With HSE06 hybrid DFT, we obtain for the chlorine self-interstitial in LiCl·H₂O (space group #63) a (1+/0) CTL above the VBM of 2.22 eV, a (1+/0) CTL below the CBM of 4.72 eV, a (0/1-) CTL above the VBM of 2.89 eV and a (0/1-) CTL below the CBM of 4.05 eV.